Al-substituted GaN (P63mc, Ga-site dopant fraction 2.78%, dopant concentration 1.2×10²¹ cm⁻³), ordered array of charge-neutral dopants, undoped r2SCAN cell parameters, dopant point group 3m
functional: r²SCAN
remark: not checked against measurements
mean Al nearest-neighbour bond length: 1.895 Å
minimum nearest-neighbor bond length d_min of Al: 1.893 Å
largest distance from Al to a nearest neighbor: 1.899 Å
off-centre displacement of aluminum: 0.00 Å
average nearest-neighbor distance of the replaced atom in the undoped crystal: 1.948 Å